{"formula": "O segregant at the Ti-terminated Cu(111)/TiN(111) coincidence interface", "case": "substituting for Cu on the interface plane, one solute atom per 0.66 nm², matched at 4:3 surface cells, rotated by 30°, TiN strained by -2.4% and -2.4%", "xc": "r²SCAN", "remark": "not checked against measurements; an idealized interface, with no sites tried inside the TiN; the solute relaxes over 1 Å off that site", "segregation energy relative to an interstitial site in bulk Cu (negative = favorable segregation) [eV]": -2.35}
{"formula": "B at the Σ17 (410)[001] symmetric tilt grain boundary in fcc Cu", "case": "one solute atom per 0.79 nm²", "xc": "r²SCAN", "remark": "this method missed its lab check", "min E_seg vs. interstitial solute in bulk Cu (E_seg < 0: segregation favored) [eV]": -1.56}